LiZnC12 in P6/mmm, hexagonal | GGA-PBE | formation enthalpy 0.0 eV per atom
KMgLaH6 in P3m1, trigonal | rSCAN (remark: doubtful: it includes the strain energy of another functional's geometry) | formation enthalpy -0.4 eV per atom
K2AgInCl6 in Fm-3m, cubic | revPBE+D3(BJ) | atomic volume 28 Å³ per atom
SnSSe, sheet, -2.4% uniaxial strain along a shortest lattice vector | GGA-PBEsol | me* 0.33 m_e